Computed values

NiSi(010) (MnP structure type) with a single C atom adsorbed per surface supercell, surface area per cell: 114 Å² by DFT-r2SCAN => mean Ni-C bond length between added atoms and the substrate 2.06 Å, mean Si-C bond length between added atoms and the substrate 1.81 Å